DFT results

According to PBEsol, AlN (wurtzite), Mg content 25% and Ti content 25% of cation sites (0 GPa, one Al<sub>24</sub>Mg<sub>12</sub>Ti<sub>12</sub>N<sub>48</sub> quasirandom supercell, lowest of the unconstrained ferroelectric switching paths found, 48 formula units) (remark: not checked against measurements; its saddle is one of uniform reversal) has a ΔE<sub>sw</sub> (switching barrier) of 23.6 meV per formula unit.

According to r²SCAN+rVV10, AlN (wurtzite), Sr content 4.17% and Sn content 4.17% of cation sites (0 GPa, one Al<sub>44</sub>Sr<sub>2</sub>Sn<sub>2</sub>N<sub>48</sub> quasirandom supercell, lowest of the unconstrained ferroelectric switching paths found, 48 formula units) (remark: not checked against measurements) has a ΔE<sub>sw</sub> (switching barrier) of 83.9 meV per formula unit.

At the PBEsol level, Ca-substituted polar orthorhombic ZrO<sub>2</sub> with Ca on 3.12% of cation sites and 1.56% of the O sites vacant to compensate it (film orientation (001), biaxial strain 0%, one Zr<sub>31</sub>CaO<sub>63</sub> SQS, switching path: uniform, via tetragonal) (remark: not checked against measurements) shows a ΔE<sub>sw</sub> (switching barrier) of 32.4 meV per formula unit, a ΔE(reversed − initial), same dopant site occupancy of 12.9 meV per formula unit and a P<sub>s</sub> = ΔP/2 along the c axis of 49.4 μC/cm².

According to HSE06 on r²SCAN+rVV10 geometries, hexagonal wurtzite GaN with a cation-site Zn fraction of 2.08% and an anion-site O fraction of 2.08% (0 GPa, one Ga<sub>47</sub>ZnN<sub>47</sub>O quasirandom supercell, lowest of the unconstrained ferroelectric switching paths found, 48 formula units) (remark: not checked against measurements) has a ΔE<sub>sw</sub> (switching barrier) of 109.3 meV per formula unit.

According to r²SCAN+rVV10, polar orthorhombic (space group No. 29) Hf<sub>0.5</sub>Zr<sub>0.5</sub>O<sub>2</sub> co-substituted with La (6.25% of cation sites) and Ga (6.25% of cation sites) plus compensating O-site vacancies (3.12% of O sites) (zero external stress, one special quasi-random Hf<sub>14</sub>Zr<sub>14</sub>La<sub>2</sub>Ga<sub>2</sub>O<sub>62</sub> cell, domain-wall-free switching with interchange of the spacer and polar layers) (remark: not checked against measurements) has a ΔE<sub>sw</sub> (switching barrier) of 27.5 meV per formula unit, a ΔE(reversed − initial), same dopant site occupancy of 6.7 meV per formula unit and a P<sub>s</sub> = ΔP/2 along the c axis of 43.6 μC/cm².

According to HSE06 on r²SCAN+rVV10 geometries, polar o-ZrO<sub>2</sub> co-doped with cation-site La (3.12%) and anion-site F (1.56%) (zero stress, one Zr<sub>31</sub>LaO<sub>63</sub>F SQS supercell, coherent switching, oxygen moving across the cation planes, Pbcm pathway) (remark: not checked against measurements) has a ΔE<sub>sw</sub> (switching barrier) of 158.9 meV per formula unit.

At the PBEsol level, polar orthorhombic (Pca21) Hf<sub>0.5</sub>Zr<sub>0.5</sub>O<sub>2</sub> with Te on 6.25% of the cation sites (zero stress, one Hf<sub>15</sub>Zr<sub>15</sub>Te<sub>2</sub>O<sub>64</sub> SQS supercell, coherent switching, oxygen moving across the cation planes, Pbcm pathway) (remark: not checked against measurements) shows a ΔE<sub>sw</sub> (switching barrier) of 159.3 meV per formula unit, a ΔE(reversed − initial), same dopant site occupancy of 0.5 meV per formula unit and a P<sub>s</sub> = ΔP/2 along the c axis of 70.2 μC/cm².

At the PBEsol level, wurtzite-structure GaN with 12.5% cation-site occupancy by zirconium and 4.17% charge-compensating metal-site vacancies (0 GPa, one Ga<sub>40</sub>Zr<sub>6</sub>N<sub>48</sub> quasirandom supercell, lowest of the unconstrained ferroelectric switching paths found, 48 formula units) (remark: not checked against measurements) shows a ΔE<sub>sw</sub> (switching barrier) of 82.0 meV per formula unit.

According to r²SCAN, polar orthorhombic (Pca21) HfO2 with Se on 6.25% of the anion sites (no applied stress, Hf<sub>32</sub>O<sub>60</sub>Se<sub>4</sub> supercell, polarization reversed uniformly by way of the tetragonal phase) (remark: not checked against measurements; the tetragonal structure is no minimum here, so the path may pass by others) has a ΔE<sub>sw</sub> (switching barrier) of 108.1 meV per formula unit, a ΔE(reversed − initial), same dopant site occupancy of 0.0 meV per formula unit and a P<sub>s</sub> = ΔP/2 along the c axis of 65.4 μC/cm².

According to r²SCAN+rVV10, polar orthorhombic (space group No. 29) Hf<sub>0.5</sub>Zr<sub>0.5</sub>O<sub>2</sub> co-substituted with La (3.12% of cation sites) and Al (3.12% of cation sites) plus compensating O-site vacancies (1.56% of O sites) (no applied stress, one quasirandom Hf<sub>15</sub>Zr<sub>15</sub>LaAlO<sub>63</sub> supercell, single-domain homogeneous reversal by way of the T phase (P4_2/nmc)) (remark: not checked against measurements; the tetragonal structure is distorted) has a ΔE<sub>sw</sub> (switching barrier) of 46.2 meV per formula unit, a ΔE(reversed − initial), same dopant site occupancy of 25.6 meV per formula unit and a P<sub>s</sub> = ΔP/2 along the c axis of 47.7 μC/cm².

According to HSE06 on r²SCAN+rVV10 geometries, wurtzite Al<sub>0.67</sub>Sc<sub>0.33</sub>N alloyed with La at 8.33% of the cation sites (zero stress, one Al<sub>28</sub>Sc<sub>16</sub>La<sub>4</sub>N<sub>48</sub> SQS supercell, coherent switching path through the planar layered-hexagonal structure) (remark: not checked against measurements) has a ΔE<sub>sw</sub> (switching barrier) of 147.9 meV per formula unit.

At the HSE06 on r²SCAN+rVV10 geometries level, Ga-substituted polar orthorhombic Hf<sub>0.5</sub>Zr<sub>0.5</sub>O<sub>2</sub> with Ga on 6.25% of cation sites and 1.56% of the O sites vacant to compensate it (film orientation (001), biaxial strain -1%, one Hf<sub>15</sub>Zr<sub>15</sub>Ga<sub>2</sub>O<sub>63</sub> SQS, switching path: uniform, via tetragonal) (remark: not checked against measurements) shows a ΔE<sub>sw</sub> (switching barrier) of 46.1 meV per formula unit.